Al4GeO8 [C2/m] by HSE06 hybrid DFT -> calculated band gap Eg 5.99 eV
LaSiBO5 [P3121] by r2SCAN meta-GGA -> calculated band gap Eg 5.03 eV
half-Heusler TiNiSn, temperature: 300, grain: 20 by DFT (PBEsol) -> κ_lat,c (300 K, BTE, PBEsol) 17.34 W m⁻¹ K⁻¹ [measured: thermal conductivity = 9 W/(m K) (half-Heusler, 298 K, total, approximate)]
Bi4SeS2 [R-3m] by r2SCAN+rVV10 -> modulus of elasticity in shear 17 GPa, modulus of elasticity 45 GPa
YPd3Se4 [Pm-3n] by r2SCAN meta-GGA -> crystal density 7.04 g/cm3, decomposition energy ΔEd (compound minus competing phases) 41 meV atom⁻¹, crystal binding energy relative to isolated atoms 4.21 eV/atom, electronic DOS g(EF) 0.39 per eV per atom
LiSb2Te4 [R-3m] by Eliashberg theory (on r2SCAN's linear response, with PBEsol's spin-orbit correction) -> r2SCAN λ⟨ω²⟩ with spin-orbit correction where applied 52 meV², α²F-weighted log-average phonon energy from r2SCAN, including any correction for SOC 8.0 meV
MnB [Cmcm] by r2SCAN meta-GGA -> incompressibility 252 GPa
Ga2GeSe [I-42d] by r2SCAN with the gap of HSE06, with independent particles -> maximum refractive index over all polarization directions at a wavelength of 1550 nm 3.54
chalcopyrite MgGeP2, temperature: 100 by HSE06 hybrid DFT -> c-axis κl at T = 100 K obtained by solving the BTE at the HSE06 level 118.37 W m⁻¹ K⁻¹
CaB2O4(I) by r2SCAN meta-GGA -> optical dielectric constant calculated with r2SCAN 2.75
Li5PSe4Cl2 [Cm], (021) face by r2SCAN+rVV10 -> specific surface energy 0.39 J/m2
PbZrO4 [P-421m], (103) face by r2SCAN+rVV10 (remark: perhaps lowered by a distortion) -> specific surface energy 1.41 J/m2